Compound & Symmetry & System & Theory & Remark & Result \\
\hline
Rb$_2$BiSbO$_4$ & #5 & uniaxial [100] strain of +1.5% & vdW-DF-cx & doubtful: it relaxed to a cell whose proportions differ from the given one's by over 8% & strain energy E$_s$ 0.642 meV/atom; uniaxial stress (+ tensile, − compressive) 0.660 GPa \\
InGaS$_2$Se & #8 & (001) biaxial strain, ε = +0.75% & MACE-MPA-0 (machine-learned potential) & - & strain energy E$_s$ 0.489 meV/atom; half-trace of the in-plane stress tensor (compression negative) 0.395 GPa \\
orthorhombic ZnSiN$_2$ & - & +5.4% shear, axes [001] and [100] & r²SCAN & - & strain energy E$_s$ 9.492 meV/atom; shear stress 5.474 GPa \\
4H-ZnS & - & uniaxial [11$\bar{2}$0] strain of +1% & PET-MAD-S 1.6 (machine-learned potential) & - & strain energy E$_s$ 0.499 meV/atom; uniaxial stress (+ tensile, − compressive) 0.864 GPa \\
sodium indium gallium hydride (Na$_2$InGaH$_4$) & #38 & uniaxial [001] strain of +2.4% & optB88-vdW & - & strain energy E$_s$ 0.846 meV/atom; uniaxial stress (+ tensile, − compressive) 0.839 GPa \\
Na$_2$ZnSiS$_2$Se$_2$ & #42 & (010) biaxial strain, ε = -1.2% & r²SCAN & - & strain energy E$_s$ 2.102 meV/atom; half-trace of the in-plane stress tensor (compression negative) -1.176 GPa \\
ordered Sn$_{0.125}$Ge$_{0.125}$Si$_{0.75}$ & #25 & +1.5% shear, axes [010] and [001] & r²SCAN & - & strain energy E$_s$ 1.075 meV/atom; shear stress 1.041 GPa \\
ordered Ga$_{0.5}$Al$_{0.5}$P & #160 & (0001) biaxial strain, ε = +0.75% & PET-OMAD-S (machine-learned potential) & - & strain energy E$_s$ 1.244 meV/atom; half-trace of the in-plane stress tensor (compression negative) 1.299 GPa \\
Cs$_2$SeCl$_4$Br$_2$ & #139 & (001) biaxial strain, ε = -3% & r²SCAN & - & strain energy E$_s$ 4.131 meV/atom; half-trace of the in-plane stress tensor (compression negative) -0.725 GPa \\
antiperovskite Ca$_3$SnO & #221 & (110) biaxial strain, ε = +1.5% & r2SCAN+D3(BJ) & - & strain energy E$_s$ 4.584 meV/atom; half-trace of the in-plane stress tensor (compression negative) 2.170 GPa \\
Cd$_2$SnSiP$_4$ & #82 & (110) biaxial strain, ε = -1.2% & r²SCAN & - & strain energy E$_s$ 2.886 meV/atom; half-trace of the in-plane stress tensor (compression negative) -1.664 GPa \\
HfTiSi$_2$O$_8$ & #21 & under uniaxial strain of -2.25% in the [010] direction, other dimensions fixed & PET-MAD-S 1.6+D3(BJ) (machine-learned potential) & - & strain energy E$_s$ 5.397 meV/atom; uniaxial stress (+ tensile, − compressive) -7.334 GPa \\
SrZn2F6 & P-31m & +1% uniaxial strain along [1-100] & r²SCAN & - & strain energy E$_s$ 0.259 meV/atom; uniaxial stress (+ tensile, − compressive) 0.590 GPa \\
lanthanum nickel aluminum germanide (LaNiAl$_4$Ge$_2$) & #166 & biaxially strained by +2% in the (0001) plane, cell otherwise fixed & MACE-MPA-0 (machine-learned potential) & - & strain energy E$_s$ 8.188 meV/atom; half-trace of the in-plane stress tensor (compression negative) 3.170 GPa \\
Sn$_3$Si$_2$Ge & #44 & (001) biaxial strain, ε = -0.5% & r²SCAN & - & strain energy E$_s$ 0.469 meV/atom; half-trace of the in-plane stress tensor (compression negative) -0.550 GPa \\
ordered Pd$_4$Te$_{0.5}$S$_{0.5}$ & #81 & (001) biaxial strain, ε = -2.4% & CHGNet 0.3.0 (machine-learned potential) & - & strain energy E$_s$ 4.224 meV/atom; half-trace of the in-plane stress tensor (compression negative) -1.637 GPa \\